DFT results

Compound; Space group; System; Theory; Remark; Result; measured
NiAg (1 1 0); Pm-3m; film 12.7 angstroms in thickness; DFT-PBEsol; -; "electronic DOS in a window of about ±0.2 eV centered on the Fermi energy 1.356 states/eV per atom; largest on-site spin moment 0.483 μ_B"; -
TiTaAl6; Cmmm; neutral Al vacancy (site 3 of 3), 32-atom cell, from the pure elements; rSCAN; doubtful: it includes the strain energy of another functional's geometry; E_form 2.30 eV; -
In2Al4P3As3; Cm; -; PET-OMat-S (machine-learned potential); -; "G_VRH 37.39 GPa; Young's modulus (Voigt–Reuss–Hill average) 94.50 GPa; Poisson's ratio (Voigt–Reuss–Hill average) 0.264; Vickers hardness HV from an empirical formula 5.646 GPa"; -
Sr2TiSnO6; P4mm; -; MACE-MPA-0 (machine-learned potential); -; formation enthalpy -2.81 eV/atom; -
Mg3Ni3As4; R3m; Al atom occupying a Mg lattice site (AlMg), on 1 of 9 sublattice sites; PET-OMAD-S (machine-learned potential); -; energy of substitution 0.64 eV; -
ordered Bi2S1.5Te1.5 (0 1 0); Cm; film 6.3 angstroms in thickness; DFT-PBEsol; doubtful: the cell's symmetry or starting geometry may have kept it from a lower structure; IP 5.00 eV; -
ordered Zr0.25Ti0.75O2; Pm; neutral Ti vacancy defect (VTi) (site 2 of 3), 24-atom supercell; DFT-r2SCAN; -; "theoretical largest gap near EF 2.375 eV; theoretical energy gap between occupied and unoccupied states 0.594 eV"; -
MgRuN2; R3m; (11-20) surface, 8.2 Å film; SevenNet-l3i5 (machine-learned potential); -; surface energy σ 0.61 J/m²; -
chromium gallium carbide MAX phase; -; neutral C vacancy defect (VC), 32-atom supercell; DFT-r2SCAN; -; electronic DOS in a window of about ±0.4 eV centered on the Fermi energy 0.710 states/eV per atom; -
Zr4Co4BiSb3; P-43m; neutral Zr on the Co site (ZrCo), 24-atom cell, μi = μi(pure element); DFT-PBE; -; E_form 5.77 eV; -
CsCaCl3 (cesium calcium chloride); Cmmm; Y atom occupying a Ca lattice site (YCa), 16.7% Y-doped, at a (110) biaxial strain of -1.5% (ordered structure's axes); DFT-PBE; -; "theoretical largest gap near EF 5.051 eV; theoretical energy gap between occupied and unoccupied states 0.000 eV"; -
Co2ZrSi2; Fmmm; neutral Co vacancy defect (VCo), (110) biaxial strain ε = -1% (indexed on the ordered crystal's axes), 25 atoms per cell, elemental reference states; DFT-PBE; -; E_form 1.37 eV; -
ZnCd2Hg3S3Te3 (0 1 0); Cm; film 13.0 angstroms in thickness; DFT-HSE06; -; theoretical VBM–CBM gap 1.32 eV; -
Ge9Sn2C; Cm; -; SevenNet-l3i5 (machine-learned potential); -; bulk modulus B 64 GPa; -
wurtzite aluminum antimonide (11-20); -; film 8.7 angstroms in thickness; PBE+D3; -; theoretical VBM–CBM gap 1.34 eV; bulk AlSb (phase not stated): band gap 1.6 eV (indirect, conduction minimum at X)
ordered GaSe0.5S0.5; R3m; -; PBEsol+D3(BJ); -; theoretical VBM–CBM gap 0.99 eV; -
Ta2AsPO10; C2; -; DFT-PBE; doubtful; hole eff. mass (directional harmonic avg.) 3.972 m0; -
ordered In0.5Ga0.5Se0.75Te0.25; P3m1; Hg atom occupying an In lattice site (HgIn) (site 1 of 2), on 1 of 8 sublattice sites; PBE+D3(BJ); doubtful: the moment doesn't fit the electron count, so bands are partly filled on this k-mesh; "net spin magnetisation per cell 0.543 μ_B; largest on-site spin moment 0.020 μ_B"; -
CuO; P42/mmc; (101) surface, 10.1 Å film; BLYP+U; doubtful: it includes the strain energy of another functional's geometry; surface energy σ 0.39 J/m²; -
orthorhombic calcium fluoride (0 1 0); -; film 7.3 angstroms in thickness; PBE+D3(BJ); -; IP 7.97 eV; CaF2 (Fm-3m): ionisation energy 11.96 eV (printed as work function, Fermi energy plus half the gap)
Fe4CoPdNi2; Amm2; neutral Fe on the Pd site (FePd), 32-atom cell, μi = μi(pure element); DFT-PBEsol; -; E_form 0.31 eV; -
MgSnN2; R3m; (11-20) surface, 3.4 Å film; DFT (LDA); -; IP 5.64 eV; -
AgCu2Sn (11-20); P-6m2; film 6.1 angstroms in thickness; rev-vdW-DF2; -; theoretical VBM–CBM gap 0.00 eV; -
ordered Sn0.1Si0.4Ge0.5; I-4; Al atom occupying a Si lattice site (AlSi), on 1 of 12 sublattice sites; revPBE; doubtful: it includes the strain energy of another functional's geometry; energy of substitution 0.27 eV; -